Simulation summary

formula	case	theory	remark	result
α-cristobalite SiO2(101) surface with a single-silanol density of 4.9 nm⁻²	reaction O-AlMe(OiPr)* + H → O-AlMe(OCMe2)* + H2 (hydrogen abstraction by a radical; following O-H* + AlMe2(OiPr) → O-AlMe(OiPr)* + CH4; the grafted Al is bonded to one O and one OH of the surface), 1.63 nm² cell	HSE06-D3(BJ)//r2SCAN+rVV10	not checked against measurements	reactant adsorption energy (negative if bound) 0.06 eV; reaction energy from separated reactants to separated products -0.38 eV; reaction energy from separated reactants to adsorbed products, before desorption -0.46 eV; desorption energy of the volatile product 0.08 eV
a-HfO2 with an areal fluorine density of 6.7×10¹⁴ cm⁻²	ligand transfer F* + Al(C2H5)3 → C2H5* + AlF(C2H5)2, which hands C2H5 to a top Hf atom (originally bonded to 5 F and 1 O), 1.19 nm² cell	rev-vdW-DF2//r2SCAN+rVV10	not checked against measurements; one patch of a glass that a learned potential made; the surface is metastable, as it has a lower form	reactant adsorption energy before reaction (negative means binding) -1.24 eV; reaction energy from the separated reactants to the separated products 0.13 eV; reaction energy from the separated reactants to the adsorbed products, before desorption -1.43 eV; energy to desorb the gaseous product 1.57 eV
otherwise hydrogen-terminated Si(001) 2x1 surface with rebonded SB-type steps	reaction Ge2H6(g) → GeH3* + GeH3* (dissociative adsorption) at two neighbouring rebonded atoms at a step's foot (bare Si and bare Si), 4.73 nm² cell	rev-vdW-DF2//r2SCAN+rVV10	not checked against measurements	reactant adsorption energy (negative if bound) -0.64 eV; ΔE_rxn from the separated reactants to the product, at the most favourable site found -2.72 eV
bare GaN(10-10)	etch step *GaCl + Cl2(g) → *GaCl-Cl + Cl (on 1 N) (Cl2 splitting its Cl-Cl bond; once the site has reacted with 1 Cl2), 0.99 nm² cell	rev-vdW-DF2//r2SCAN+rVV10	not checked against measurements	reactant adsorption energy before reaction (negative means binding) -0.75 eV
β-Si3N4(0001) surface with 6.0 OH groups and 6.0 NH groups per nm²	etch step (*N)SiF3 + HCl(g) → *NH + SiClF3(g) (HCl breaking the last Si-N back bond; once the site has reacted with 2 HF), 1.50 nm² cell	RPBE//r2SCAN+rVV10	not checked against measurements; the reference surface relaxed to a lower form; the surface is metastable, as it has a lower form	E_ads of the reactant (negative if bound) -0.10 eV; reaction energy from separated reactants to separated products -0.72 eV; reaction energy from separated reactants to adsorbed products -0.57 eV; E_des of the gaseous product -0.15 eV
clean Si(001)-2×1, with its top three layers of Ge	reaction Si2H6(g) → Si2H5* + H* (dissociative adsorption) at the two atoms of one dimer (bare Ge and bare Ge), 2.36 nm² cell	RPBE//r2SCAN+rVV10	not checked against measurements	reactant adsorption energy (negative if bound) 0.23 eV; reaction energy relative to the separated reactants -0.64 eV
bare rutile TiO2(110)	reaction MoO2Cl2 → MoO2Cl* + Cl* (dissociative adsorption), 1.15 nm² cell	r2SCAN+rVV10	not checked against measurements; sensitive to the slab's thickness	reactant adsorption energy (negative if bound) -1.50 eV; reaction energy relative to the separated reactants -1.98 eV; ΔE_rxn from the separated reactants to the product, at the most favourable site found -2.53 eV
otherwise H-covered Ge(001)-2×1	reaction SiCl2(g) → SiCl2* (addition to dangling bonds; the Si atom bridges the two sites) at the two atoms of one dimer (bare Ge and bare Ge), 2.56 nm² cell	r2SCAN+rVV10	not checked against measurements; one of the step's bonds has already formed	reactant adsorption energy (negative if bound) -1.42 eV